First-principles data

With DFT-r2SCAN, we obtain for cubic carbon (C) (Fd-3m, cubic) (strained along the (110) plane normal, no lateral cell relaxation) (remark: past the first instability in r2SCAN) an in-plane normal stress along [001] at maximum stress (tension positive) of 12.3 GPa, an in-plane normal stress σ ⊥ [001] at σ_max (+ for tension) of 7.01 GPa, a smallest carbon–carbon separation at maximum stress between atoms that were neighbours at zero strain of 1.51 Å and a d_max(C–C) at peak stress over the neighbour pairs of the undeformed lattice of 1.82 Å.
With DFT-r2SCAN, we obtain for cubic iridium (Ir) (Fm-3m, cubic) (strained along the (100) plane normal, no lateral cell relaxation) (remark: past the first instability in r2SCAN) an in-plane normal stress along [010] at maximum stress (tension positive) of 27.0 GPa, an in-plane normal stress σ ⊥ [010] at σ_max (+ for tension) of 27.0 GPa, a smallest iridium–iridium separation at maximum stress between atoms that were neighbours at zero strain of 2.72 Å and a d_max(Ir–Ir) at peak stress over the neighbour pairs of the undeformed lattice of 3.02 Å.
Calculations on NiSi (Pnma) (MnP-type structure, axes b < a < c, in biaxial tension in (010), equal strains in the plane, free along its normal) with DFT-r2SCAN yield an in-plane normal stress along [100] at maximum stress (tension positive) of 3.18 GPa, an in-plane normal stress σ ⊥ [100] at σ_max (+ for tension) of 2.99 GPa, a smallest nickel–nickel separation at maximum stress between atoms that were neighbours at zero strain of 2.7 Å, a d_max(Ni–Ni) at peak stress over the neighbour pairs of the undeformed lattice of 2.71 Å, a d_min(Ni–Si) at peak stress (neighbor pairs of the unstrained lattice) of 2.28 Å and a longest Ni-Si distance at maximum stress among pairs that are neighbours in the undeformed lattice of 2.39 Å.
Calculations on hexagonal gallium mononitride (GaN) (P63mc, hexagonal) (wurtzite phase, (11-20) biaxial tension, equal in-plane strains, zero stress normal to the plane) with DFT-r2SCAN (remark: past the first instability in r2SCAN) yield an in-plane normal stress along [0001] at maximum stress (tension positive) of 32.9 GPa, an in-plane normal stress σ ⊥ [0001] at σ_max (+ for tension) of 36.5 GPa, a d_min(Ga–N) at peak stress (neighbor pairs of the unstrained lattice) of 1.99 Å and a longest Ga-N distance at maximum stress among pairs that are neighbours in the undeformed lattice of 2.32 Å.
With DFT-r2SCAN, we obtain for hexagonal aluminium nitride (AlN) (P63mc, hexagonal) (wurtzite, uniaxial strain perpendicular to the (0001) plane, in-plane lattice parameters fixed) an in-plane normal stress along [2-1-10] at maximum stress (tension positive) of 6.12 GPa, an in-plane normal stress σ ⊥ [2-1-10] at σ_max (+ for tension) of 6.12 GPa, a d_min(Al–N) at peak stress (neighbor pairs of the unstrained lattice) of 1.91 Å and a longest Al-N distance at maximum stress among pairs that are neighbours in the undeformed lattice of 2.19 Å.
Calculations on cubic ruthenium monoaluminide (RuAl) (Pm-3m, cubic) ((110) biaxial tension, equal in-plane strains, zero out-of-plane normal stress) with DFT-r2SCAN (remark: run without spin, though a magnetic state lies lower at the highest stress; past the first instability in r2SCAN) yield an in-plane normal stress along [001] at maximum stress (tension positive) of 22.3 GPa, an in-plane normal stress σ ⊥ [001] at σ_max (+ for tension) of 26.1 GPa, a d_min(Ru–Al) at peak stress (neighbor pairs of the unstrained lattice) of 2.54 Å, a longest Ru-Al distance at maximum stress among pairs that are neighbours in the undeformed lattice of 2.87 Å, a smallest ruthenium–ruthenium separation at maximum stress between atoms that were neighbours at zero strain of 3.03 Å and a d_max(Ru–Ru) at peak stress over the neighbour pairs of the undeformed lattice of 3.31 Å.
With DFT-r2SCAN, we obtain for hexagonal trisilicon tetranitride (Si3N4) (P63/m, hexagonal) (isostructural with β-Si3N4, under isotropic in-plane tensile strain parallel to (0001), unconstrained in the perpendicular direction) an in-plane normal stress along [2-1-10] at maximum stress (tension positive) of 45.4 GPa, an in-plane normal stress σ ⊥ [2-1-10] at σ_max (+ for tension) of 45.4 GPa, a d_min(Si–N) at peak stress (neighbor pairs of the unstrained lattice) of 1.77 Å and a longest Si-N distance at maximum stress among pairs that are neighbours in the undeformed lattice of 2.01 Å.